Formula	Space group	System	Theory	Remark	Result
Ca3CdO4	Cmmm	(201) surface	r2SCAN	-	surface energy 0.77 J/m²
Sc3RuC4	Immm	-	r2SCAN, from the optical spectrum	-	plasma energy of the free electrons 2.96 eV
Sc4TiN5	I4/mmm, no. 139	-	r2SCAN	-	volume 10.9 Å³ per atom
AgNbS2	P6_3mc, no. 186	gap: own, wavelength: 365, period: 100, width: 30, height: 150	r2SCAN+rVV10, with independent particles	-	film's refractive index n at 365 nm 3.22; film's extinction coefficient k at 365 nm 1.45
greenockite (CdS)	-	-	strained cells' stresses (r2SCAN+rVV10)	-	longitudinal modulus, as AMSET was given it 84 GPa
Nb4BeC2	Cmcm, no. 63	-	r2SCAN	-	density 7.31 g/cm³; energy above competing phases -3 meV/atom; cohesive energy 6.92 eV/atom; states at Fermi level 0.35 per eV per atom
LiMn2P3O10	P2_1/m, no. 11	-	r2SCAN+U	without scattering by spins	lattice thermal conductivity along a at 300 K by the Boltzmann equation in r2SCAN+U 2.85 W/(m K); lattice thermal conductivity along b at 300 K by the Boltzmann equation in r2SCAN+U 2.58 W/(m K); lattice thermal conductivity along c at 300 K by the Boltzmann equation in r2SCAN+U 3.75 W/(m K); lattice thermal conductivity in its best direction at 300 K by the Boltzmann equation in r2SCAN+U 3.75 W/(m K); mean lattice thermal conductivity with one isotope of each element at 300 K by the Boltzmann equation in r2SCAN+U 3.06 W/(m K)
Pd2InAl	P4/mmm	-	phonons alone in r2SCAN, at 300 K	-	mean free path of electrons at 300 K in r2SCAN, with any correction for spin-orbit coupling 12.5 nm; phonon-limited resistivity at 300 K in r2SCAN, with any correction for spin-orbit coupling 8.56 μΩ cm
CaAl2Ge2O8	P-3, no. 147	-	r2SCAN	-	formation energy -2.66 eV per atom
C15 HfNi2	Fd-3m	-	Ziman's formula (on r2SCAN's electron-phonon coupling, with PBEsol's spin-orbit correction)	-	rise of the phonon-limited resistivity with temperature at 300 K in r2SCAN, with any correction for spin-orbit coupling 0.348 % per K
Ag2HgSnSe2S2	C2, no. 5	-	r2SCAN	-	density 5.97 g/cm³; energy above competing phases 7 meV/atom; cohesive energy 2.85 eV/atom
cristobalite-type BAsO4	-	temperature: 300, mass of: As, mass: 11.0	Boltzmann equation in r2SCAN, with As's mass set to 11	-	mean lattice thermal conductivity at 300 K by the Boltzmann equation in r2SCAN, with one element's mass changed 39.88 W/(m K); lattice thermal conductivity in its best direction at 300 K by the Boltzmann equation in r2SCAN, with one element's mass changed 41.30 W/(m K); lattice thermal conductivity in its worst direction at 300 K by the Boltzmann equation in r2SCAN, with one element's mass changed 37.04 W/(m K); ratio of the best direction's lattice thermal conductivity to the worst's at 300 K by the Boltzmann equation in r2SCAN, with one element's mass changed 1.11; mean lattice thermal conductivity with one isotope of each element at 300 K by the Boltzmann equation in r2SCAN, with one element's mass changed 40.11 W/(m K); mean width of the phonons, as a share of their frequency, at 300 K by the Boltzmann equation in r2SCAN, with one element's mass changed 0.68 %